DFT results

When a pair made of an O vacancy and O-site C in baddeleyite (ZrO$_2$) (charge -1, spin 1/2, on the O site with 4 Zr at a mean 2.21 Å and the O site with 3 Zr at a mean 2.09 Å, about C1 symmetry, nucleus: Zr with 6 O at 2.04 to 2.28 Å, with the most spin) is calculated with PBEsol on HSE06 geometries (remark: not checked against measurements), the quadrupole coupling eQVzz/h of ⁹¹Zr is -51.4 MHz.